compound & space group & system & experimental value & functional & remark & result \\
\hline
SmAgPb & P6$_{3}$mc & - & - & r²SCAN & - & magnetic moment per atom 1.9 μB/atom \\
Na$_{2}$SO$_{3}$ & P-3 & neutral Na vacancy (site 1 of 3), supercell size: 36 atoms & - & HSE06 & - & computed largest energy gap near the Fermi level 6.048 eV; computed electronic gap between occupied and empty levels 0.000 eV; total magnetic moment per cell 1 Bohr magnetons; highest spin moment of any atom 0.037 Bohr magnetons \\
YZr$_{2}$Zn & P4mm & - & - & GGA-PBEsol & without LO-TO splitting & maximum zone-center phonon frequency (no LO-TO splitting) 180 cm^-1 \\
Rb$_{2}$PdF$_{3}$Br & Amm2 & (1 1 0) slab, d$_{slab}$ = 9.0 Å & - & vdW-DF3-opt1 & doubtful: the cells may differ in a second way, such as a distortion that only some of them made, so their differences needn't come from the stated change & electron affinity (EA) 3.7 eV \\
AgCl & P4$_{2}$/mnm & (1 1 0) slab, d$_{slab}$ = 17.5 Å & AgCl (Fm-3m): electron affinity 3 eV & HISS & doubtful: the cells may differ in a second way, such as a distortion that only some of them made, so their differences needn't come from the stated change & electron affinity (EA) 4.3 eV \\
Sc2SbSe & R-3m & Mo substituting for Sc, 1 in 14 & - & HSE06 & - & density of electronic states g(E) within roughly 0.4 eV on either side of the Fermi level 0.329 states/eV per atom \\
Ca$_{2}$ScAl$_{2}$Se$_{6}$ & C2 & - & - & GGA-PBEsol & - & v$_{L}$ (polycrystal) 4.672 km/s; polycrystalline transverse sound velocity 2.702 km/s; elastic-constant Debye temperature T$_{D}$ 313.5 K \\
Ta$_{6}$Nb & R-3 & (10-11) slab, d$_{slab}$ = 8.2 Å & - & r²SCAN & - & density of electronic states g(E) within roughly 0.2 eV on either side of the Fermi level 1.199 states/eV per atom \\
BaRh2GaAs & I4mm & - & - & SevenNet-0 (machine-learned potential) & - & shear modulus (VRH average) 18.40 GPa; modulus of elasticity (Hill average) 49.46 GPa; C$_{11}$ 98.65 GPa; C$_{12}$ 49.91 GPa; C$_{13}$ 46.78 GPa; C$_{33}$ 46.77 GPa \\
Pb$_{4}$SnSeTe$_{4}$ & R-3m & (11-20) slab, d$_{slab}$ = 9.0 Å & - & r²SCAN+rVV10 & - & electron affinity (EA) 3.8 eV \\
Zr$_{2}$Pt$_{2}$GaBi & I-42d & (1 1 0) slab, d$_{slab}$ = 4.5 Å & - & r²SCAN+rVV10 & - & γ$_{surf}$ 1.8 J/m^2 \\
HfTaN$_{2}$ & P-3m1 & Ti atom occupying a Hf lattice site, 1 of 9 replaced & - & PET-OMAD-S (machine-learned potential) & - & ΔE$_{sub}$ -0.4 eV \\
MgCu2Zn4 & I4/mmm & Ga substituting for Mg, 1 in 4 & - & r²SCAN & - & unit-cell edge length a 6.359 angstrom; lattice parameter c 4.914 angstrom; avg. dopant–NN distance (20 neighbors) 3.121 angstrom; relative change in volume per atom -0.021 % \\
Ge$_{3}$Si$_{13}$ & P1 & neutral Si vacancy (site 3 of 7), supercell size: 32 atoms & - & HSE06 & - & computed electronic gap between occupied and empty levels 0.000 eV \\
Ta$_{3}$V$_{2}$Pd & Cmmm & - & - & LDA & doubtful: it includes the strain energy of another functional's geometry & energy of mixing ΔE$_{mix}$ (reference states: V$_{5}$Pd and Ta$_{5}$Pd, both in space group Cmmm) 11.74 meV per atom \\
diamond cubic Sn & - & - & band gap 0.0 eV (α, 300 K) & LDA & - & computed band gap 0.0 eV \\
NiPt & P3m1 & - & - & MEAM (force field) & - & V/N 13 Å^3/atom \\
IrNiCu2 & P4mm & (110) surface, 7.4 Å film & - & r²SCAN+rVV10 & - & density of electronic states g(E) within roughly 0.2 eV on either side of the Fermi level 0.965 states/eV per atom \\
InRhF$_{6}$ & C2/m & two-dimensional structure, 3-layer & - & SCAN & - & ionization potential (IP) 7.8 eV \\
InAl$_{5}$P$_{3}$As$_{3}$ & P3m1 & neutral P on the As site (site 1 of 3), supercell size: 36 atoms & - & BEEF-vdW & - & density of electronic states g(E) within roughly 0.4 eV on either side of the Fermi level 0.244 states/eV per atom \\
SrMnRhGe$_{2}$ & I-4m2 & (1 0 0) slab, d$_{slab}$ = 6.2 Å & - & HSE06 & - & magnetic moment per atom 0.7 μB/atom \\
MnNi$_{5}$ & Cmmm & (0 1 0) slab, d$_{slab}$ = 15.7 Å & - & HSE06 & doubtful: it includes the strain energy of another functional's geometry & γ$_{surf}$ 2.0 J/m^2 \\
Co4ZnGa3 & P4/mmm & (110) surface, 8.0 Å film & - & HSE06 & - & magnetic moment per atom 0.7 μB/atom \\
Ca$_{3}$PdIn$_{3}$Sn$_{2}$ & P-62m & - & - & r²SCAN+D3(BJ)-ATM & - & V/N 25 Å^3/atom \\